crystal	symmetry	case	functional	remark	gallium-69 contact hyperfine constant [MHz]	⁶⁹Ga anisotropic hyperfine parameter b (A∥ = a + 2b) [MHz]
β-Ga2O3	C2/m	Be on Ga's site, charge +1, spin 1, on the Ga site with 4 O at a mean 1.84 Å, about C1 symmetry, nucleus: Ga with 6 O at 1.92 to 2.15 Å, 2.15 Å from the atom with the most spin, mean of 2 alike	HSE06	a lower, rearranged state exists; the isotropic part lacks core polarization	-19.1	-0.24